harmonic transition-state theory on optB88-vdW//rev-vdW-DF2 predicts that the reaction CH3OH* → CH3O* + H* on Mo(321) precovered with 6.3 I per nm² (1.11 nm² cell) (remark: the same calculation in rev-vdW-DF2 missed its lab check on clean surfaces' barriers; the layer rearranges into a higher form than its reference, and a lower one may exist; any barrier to entering the layer is left out) has a common logarithm of the reaction probability per surface collision from the gas phase at 300 °C, layer blocking not included of -1.1.